First-principles data

At the PW91 level, hexagonal Zr3Ru3V2Si in P-6 (remark: doubtful: it includes the strain energy of another functional's geometry) shows a mixing energy relative to ZrRuSi and ZrRuV in the P-62m structure of 25.97 meV atom⁻¹.